Simulation summary

[DFT (LDA)] MoReP2Cl2 (space group P-6m2, no. 187), under 3 GPa pressure: density of states within about 0.2 eV of the Fermi energy = 0.792 states/eV per atom
[DFT-PBE] Pt4Zn3Si3 (space group P2/m, no. 10): density of states within about 0.2 eV of the Fermi energy = 0.224 states/eV per atom